Be2SSe (I-42d) | DFT-r2SCAN | direction-averaged hole mass mh (harmonic mean) 0.570 mₑ
InSbO4 (#12) | r2SCANh+SOC | calculated smallest direct gap 2.785 eV
Au3SF2 (#71), +0.8% uniaxial strain parallel to [100] | r2SCAN+D3(BJ) | average volume per atom 16.7 Å^3/atom
AlNaAsH (#186), -2% uniaxial strain parallel to [11-20] | PET-OMAD-S (machine-learned potential) | average volume per atom 18.3 Å^3/atom
RbH (#194) | DFT-r2SCAN | frequency of the highest optical mode at Γ in the computed cell 784.5 cm^-1
AgRbCs4O2Te (#123) | r2SCAN+D4 | average volume per atom 37.8 Å^3/atom
Cu2PtTi (#123), keeping the HfPtCu2 lattice | DFT-HSE06 | D(E) averaged from about 0.2 eV below to about 0.2 eV above EF 0.395 states/eV per atom | spin polarization ratio near the Fermi energy 11.91 % | largest single-site spin moment (m_max) 1.207 μB
Rb3TaSe2Po2 (Fmm2) | DFT-PBEsol | formation energy from the elements -0.79 eV/atom
AgSr2LiO4 (#123) | HSEsol | average volume per atom 13.4 Å^3/atom
ordered Cd0.2Hg0.8Se0.2S0.4Te0.4 (#8) | SevenNet-l3i5 (machine-learned potential) | average volume per atom 31.3 Å^3/atom
Ge2SnS2Se (#156) | DFT-HSE06 (remark: doubtful: it relaxed to a cell whose proportions differ from the given one's by over 8%) | formation energy from the elements -0.20 eV/atom
Rh6AlSi4 (#187) | r2SCAN+SOC | D(E) averaged from about 0.4 eV below to about 0.4 eV above EF 0.373 states/eV per atom